[DFT (r2SCAN)] NaAsF₆ in Fm-3m: ε(0) = 3.2
[DFT (PBEsol)] K₃BaMgSi in P4/nmm, wavelength: 633, thickness: 10: C* = 7, fraction of incident solar radiation absorbed by a flat surface = 55 %, visible light transmission (VLT) at 10 nm film thickness = 58 %, width of the spectral range with hyperbolic behavior = 0.00 eV, reflectivity difference ΔR between polarisations at λ = 633 nm = 9 points, spectrally averaged (400–700 nm) volume-normalised absorption of a small nanosphere in water = 35.1 μm² per μm³
[DFT (r2SCAN)] AgAuS in Fddd: total magnetic moment per atom = 0.00 μB per atom
[hybrid DFT (HSE06)] Rb₂AgGaF₆ in Fm-3m: cell volume per atom = 16.5 Å³ per atom
[DFT (r2SCAN)] SrBeO₂ in R-3c: calculated energy band gap = 4.63 eV
[DFT (r2SCAN)] Nb2TcH in I4/mcm: formation enthalpy = -0.07 eV/atom
[DFT (PBEsol)] Li₄PdH₄ in I4/mmm: bulk resistivity at room temperature = 24.3 μΩ-cm
[DFT (r2SCAN)] TiTeSe in P3m1: cell volume per atom = 26.0 Å³ per atom
[DFT (r2SCAN)] TlCaBr₃ in Cmcm: cell volume per atom = 32.8 Å³ per atom
[r2SCAN+U] Co3O4 in Fd-3m: total magnetic moment per atom = 0.00 μB per atom
[r2SCAN+rVV10] BaMo₂As₂ in Amm2: formation enthalpy = -0.68 eV/atom
[DFT (PBEsol)] CaLa₅Sn₂ in I4/mmm: logarithmically averaged phonon energy ħω_log = 8.3 meV, clean-limit London penetration depth = 81 nm, ξ_clean = 73 nm, Fermi-surface variation of the superconducting energy gap Δ = 35 %, λep⟨(ħω)²⟩ = 68 meV²
[r2SCAN, averaged at 300 K] NaCdSb in Pnma: ⟨mh*⟩ = 0.52 mₑ
[DFT (r2SCAN)] Hg₆(AsO₄)(BO₃) in R3: total magnetic moment per atom = 0.00 μB per atom
[self-consistent phonons (a learned potential corrected by PBEsol, on DFT's structure as the potential relaxed it when warm)] tetragonal perovskite CsSrCl₃: dynamical stabilization temperature (SCPH, PBEsol-corrected potential) = 870 K, static SCPH frequency of the lowest cell-doubling mode at room temperature with a PBEsol-corrected potential = -13 cm^-1, static frequency of the lowest zone-center optical phonon at room temperature (SCPH, PBEsol-corrected potential) = 20 cm^-1, static SCPH frequency of the lowest Γ-point optical mode (when that mode is polar) at room temperature with a PBEsol-corrected potential = 20 cm^-1, static frequency of the softest superlattice mode at room temperature from SCPH using an interatomic potential corrected to PBEsol = -13 cm^-1, V_atom (300 K, SCPH, PBEsol-corrected machine-learned force field) = 35.33 Å³ per atom
[DFT (r2SCAN)] double perovskite La₂MgZrO₆ (remark: without LO-TO splitting): maximum zone-center phonon frequency (no LO-TO splitting) = 678 cm^-1